the reactant-side complex (gas-phase protolysis, Ga(C2H5)2Cl + HCl → Ga(C2H5)Cl2 + C2H6) (singlet) was studied in ωB97M-V//ωB97X-D3(BJ) (remark: not checked against measurements), where its ΔH_298 with respect to the isolated reactants equals -27.2 kJ mol⁻¹.
an intermediate of the gas-phase abstraction MoO2Br2 + GeH3 → MoO2Br + GeH3Br (doublet, with both the old and the new bonds, off the path) was studied in ωB97M-V//ωB97X-D3(BJ) (remark: not checked against measurements), where its ΔH_298 with respect to the isolated reactants equals -79.6 kJ mol⁻¹.
the reactant complex of the gas-phase reaction Hf(CH3O)(MeCp)2(CH3) + HOSiH2OSiH2OH → Hf(OSiH2OSiH2OH)(CH3O)(MeCp)2 + CH4 (singlet; path: direct proton transfer from the second OH; second reactant: a molecular model of a pair of neighbouring silanols; surface modeled: silica) was studied in PBE0-D3(BJ)//ωB97X-D3(BJ) (remark: not checked against measurements), where its ΔH_298 with respect to the isolated reactants equals -58.7 kJ mol⁻¹.
the reactant-side complex (gas-phase protolysis, WO(CH3O)F3 + CH3OH → WO(CH3O)2F2 + HF) (singlet) was studied in r2SCAN-D4//ωB97X-D3(BJ) (remark: not checked against measurements), where its ΔH_298 with respect to the isolated reactants equals -78.6 kJ mol⁻¹.
the reactant-side complex (gas-phase protolysis, RhF6 + CH3SH → Rh(CH3S)F5 + HF) (quartet) was studied in ωB97M-V//ωB97X-D3(BJ) (remark: not checked against measurements), where its ΔH_298 with respect to the isolated reactants equals -203.4 kJ mol⁻¹.
a reaction intermediate of TaI5 + TiCl4 → TaClI4 + TiCl3I (ligand exchange, gas phase) (singlet, with both the old and the new bonds) was studied in ωB97M-V//ωB97X-D3(BJ) (remark: not checked against measurements), where its ΔH_298 with respect to the isolated reactants equals -29.2 kJ mol⁻¹.
the reactant complex of the gas-phase protolysis MoO2I2 + (CH3)3CNH2 → MoO2((CH3)3CNH)I + HI (singlet) was studied in PW6B95-D3(BJ)//ωB97X-D3(BJ) (remark: not checked against measurements), where its ΔH_298 with respect to the isolated reactants equals -73.3 kJ mol⁻¹.
the product complex of the gas-phase ligand exchange MoO2(acac)2 + Al(CH3)3 → MoO2(acac)(CH3) + Al(acac)(CH3)2 (singlet; acac: acetylacetonate) was studied in PW6B95-D3(BJ)//ωB97X-D3(BJ) (remark: not checked against measurements), where its ΔH_298 with respect to the isolated reactants equals -170.8 kJ mol⁻¹.
the reactant complex of the gas-phase reaction Ru(cyclo[CHCHCHCHN])(EtCp) + SiF(OSiH3)3 → Ru(cyclo[CHCHCHCHN])F + Si(OSiH3)3(cyclo[C(CH2CH3)CHCHCHCH]) (singlet; second reactant: a molecular model of a fluoride; surface modeled: silica) was studied in PW6B95-D3(BJ)//ωB97X-D3(BJ) (remark: not checked against measurements), where its ΔH_298 with respect to the isolated reactants equals -41.7 kJ mol⁻¹.
Within PBE0-D3(BJ)//ωB97X-D3(BJ), the product-complex minimum on the gas-phase potential energy surface for the protolysis PtF6 + CH3OH → Pt(CH3O)F5 + HF (triplet) (remark: not checked against measurements; strong spin-orbit coupling is left out) is found to have a ΔH_298 with respect to the isolated reactants of -168.8 kJ mol⁻¹.
Within ωB97M-V//ωB97X-D3(BJ), the reactant complex of the gas-phase reaction Si(CH3)2(N(CH3)2)2 + Si(OH)3(Si(OH)3) → Si(CH3)2(N(CH3)2)(Si(OH)3) + Si(OH)3(N(CH3)2) (singlet; second reactant: a molecular model of an oxygen vacancy, which is an Si-Si bond; surface modeled: silica) (remark: not checked against measurements) is found to have a ΔH_298 with respect to the isolated reactants of -49.1 kJ mol⁻¹.
Within PBE0-D3(BJ)//ωB97X-D3(BJ), the gas-phase TiF4 + GeH4 ligand-exchange product complex before dissociation into TiHF3 and GeH3F (singlet) (remark: not checked against measurements) is found to have a ΔH_298 with respect to the isolated reactants of 111.5 kJ mol⁻¹.